DFT results

marcasite-type RuSb2 in Pnnm, (100) surface, 6.0 Å film by DFT (PBE) -> surface energy 1.59 J/m²
Ga3PAs2 in Imm2, (100) surface, 3.9 Å film by PET-OMat-S (machine-learned potential) -> surface energy 0.48 J/m²
PbCdSeTe in R3m, (11-20) surface, 8.5 Å film by rev-vdW-DF2 -> surface energy 0.36 J/m²
polar orthorhombic hafnium oxide in Pca21, No. 29, (100) face, 7.8 Å thick film by DFT (PBE) (remark: doubtful: it includes the strain energy of another functional's geometry) -> surface energy 1.16 J/m²
pyrite FeS2 in Pa-3, (001) surface, 10.7 Å film by DFT (PBEsol) (remark: doubtful) -> surface energy 1.37 J/m²
ordered In0.5Ga0.5Sb in Cm, No. 8, (010) face, 5.7 Å thick film by DFT (PBEsol) -> surface energy 0.28 J/m²
ordered Cd0.5Zn0.5O in R3m, No. 160, (11-20) face, 5.0 Å thick film by SevenNet-0 (machine-learned potential) -> surface energy 0.65 J/m²
lanthanum palladium antimonide LaPd2Sb2 in P4/nmm, No. 129, (100) face, 4.7 Å thick film by DFT (PBE) -> surface energy 0.62 J/m²
Nowotny–Juza lithium zinc nitride, (110) face, 5.2 Å thick film by PET-MAD-S 1.6 (machine-learned potential) -> surface energy 1.20 J/m²
MoCr2Si6 in C222, (001) surface, 6.4 Å film by DFT (PBE) (remark: doubtful) -> surface energy 1.92 J/m²
copper indium aluminum oxide Cu2InAlO4 in P-3m1, No. 164, (11-20) face, 4.6 Å thick film by PBE+D3 (remark: doubtful: it includes the strain energy of another functional's geometry) -> surface energy 1.16 J/m²
yttrium hexaboride in Pm-3m, No. 221, (111) face, 7.1 Å thick film by r2SCAN meta-GGA (remark: doubtful: it includes the strain energy of another functional's geometry) -> surface energy 1.42 J/m²
CdHgZnTe3 in Imm2, (010) surface, 9.0 Å film by DFT (PBE) (remark: doubtful: it includes the strain energy of another functional's geometry) -> surface energy 0.16 J/m²
potassium nickel sulfide KNiS2 in C2/c, No. 15, (001) face, 10.2 Å thick film by AM05 -> surface energy 0.56 J/m²
calcium magnesium antimonide CaMg2Sb2 in P-3m1, No. 164, (10-11) face, 17.7 Å thick film by SevenNet-0 (machine-learned potential) -> surface energy 0.54 J/m²
Pd2Si in P-62m, (10-10) surface, 16.8 Å film by DFT (PBEsol) -> surface energy 1.71 J/m²
ordered Ga0.5Al0.5P in R3m, No. 160, (11-20) face, 3.9 Å thick film by DFT (PBEsol) -> surface energy 0.76 J/m²
vanadium tantalum carbide VTaC2 in R-3m, No. 166, (10-10) face, 5.3 Å thick film by DFT-LDA (remark: doubtful: it includes the strain energy of another functional's geometry) -> surface energy 3.97 J/m²
rubidium platinum carbide Rb2PtC2 in P-3m1, No. 164, (11-20) face, 8.2 Å thick film by DFT (PBEsol) (remark: doubtful: it includes the strain energy of another functional's geometry) -> surface energy 0.36 J/m²
ordered CuTe0.5Se0.5 in P-6m2, No. 187, (11-20) face, 8.1 Å thick film by DFT (PBE) -> surface energy 0.11 J/m²
tetragonal silicon disulfide in I-42d, No. 122, (110) face, 12.0 Å thick film by DFT (PBE) -> surface energy 0.56 J/m²
Ru-Al compound RuAl2 in I4/mmm, No. 139, (100) face, 6.2 Å thick film by PET-OMAD-S (machine-learned potential) -> surface energy 2.49 J/m²
B2 IrAl in Pm-3m, (110) surface, 16.9 Å film by r2SCAN meta-GGA (remark: doubtful: it includes the strain energy of another functional's geometry) -> surface energy 1.96 J/m²
rock-salt ScP in Fm-3m, (110) surface, 9.3 Å film by DFT-LDA (remark: doubtful: it includes the strain energy of another functional's geometry) -> surface energy 1.90 J/m²
bismuth oxysulfide in I4/mmm, No. 139, (100) face, 7.6 Å thick film by DFT (PBE) (remark: doubtful: it includes the strain energy of another functional's geometry) -> surface energy 0.38 J/m²
CdSb-type zinc monoantimonide, (010) face, 7.8 Å thick film by DFT (PBE) -> surface energy 0.33 J/m²
anticotunnite cesium selenide, (001) face, 10.7 Å thick film by CHGNet 0.3.0 (machine-learned potential) -> surface energy 0.05 J/m²
ordered Sc0.6In0.4N in C2/m, No. 12, (100) face, 4.6 Å thick film by PET-MAD-S 1.6 (machine-learned potential) -> surface energy 2.72 J/m²
ordered Mg0.5Zn0.5O in P3m1, No. 156, (11-20) face, 6.5 Å thick film by MACE-MPA-0+D3(BJ) (machine-learned potential) -> surface energy 1.47 J/m²
galena (PbS) in Fm-3m, (110) surface, 18.8 Å film by MACE-MPA-0 (machine-learned potential) -> surface energy 0.30 J/m²
α-iron, (110) face, 5.9 Å thick film by DFT (PBE) (remark: doubtful: it includes the strain energy of another functional's geometry) -> surface energy 2.52 J/m² [experiment: Fe (δ, Im-3m): mean surface energy = 2.08 J/m² (at the melting point)]
Ir-Pt-Al compound IrPtAl3 in P3m1, No. 156, (11-20) face, 8.4 Å thick film by MACE-MPA-0 (machine-learned potential) -> surface energy 1.46 J/m²